We ran r2SCAN+rVV10 on a freestanding (110)-oriented ZrO2 thin film 12 cation layers thick, cut from the ferroelectric orthorhombic Pca2_1 phase (polar axis c, bare) (remark: not checked against measurements) and found that its surface stress along the cell's 5.08 Å edge (positive if tensile) is -2.26 N/m, its surface stress perpendicular to the cell's 5.08 Å edge (positive if tensile) is 0.81 N/m and its magnitude of the shear surface stress along the cell's 5.08 Å edge is 0.02 N/m.